We ran DFT-PBE on LiGaO2 (P4/mmm) and found that its bulk modulus K is 163 GPa. When SrEuFe4P4 (P4/mmm) is calculated with DFT-r2SCAN, the bulk modulus K is 63 GPa. We ran DFT-r2SCAN on SrCaGa3Al (P3m1) and found that its bulk modulus K is 46 GPa. We ran DFT-r2SCAN on Cu3Al (I4/mmm) and found that its bulk modulus K is 152 GPa. When ilmenite-type NaNbO3 (R-3) is calculated with DFT-r2SCAN, the bulk modulus K is 87 GPa. Measurements on NaNbO3 (Pbcm) find a bulk modulus of 157.5 GPa (298 K). We ran r²SCAN+rVV10 on Ba2Cu3O4Cl2 (I4/mmm) and found that its bulk modulus K is 59 GPa. We ran DFT-PBE on Au2TiIn (Fm-3m) and found that its bulk modulus K is 124 GPa. When YNi2Be3 (P6/mmm) is calculated with DFT-r2SCAN, the bulk modulus K is 128 GPa. We ran r²SCAN+U on Na6NiCl8 (Fm-3m) and found that its bulk modulus K is 25 GPa. When CdCl2-type NiI2 is calculated with r²SCAN+rVV10, the bulk modulus K is 25 GPa. In the lab, it shows a bulk modulus of 27.7 GPa. When Ti5Be2B4 (Imm2) is calculated with DFT-r2SCAN, the bulk modulus K is 174 GPa. When ZrNiSb (Pnma) is calculated with DFT-r2SCAN, the bulk modulus K is 145 GPa. When Rb5InPb8 (R-3m) is calculated with r²SCAN+rVV10, the bulk modulus K is 17 GPa. When BaCu(CO3)F2 (P63/m) is calculated with r²SCAN+rVV10, the bulk modulus K is 79 GPa. When HfAl2 (Fd-3m) is calculated with DFT-r2SCAN, the bulk modulus K is 128 GPa. We ran DFT-r2SCAN on TaZnAl (Cmcm) and found that its bulk modulus K is 169 GPa.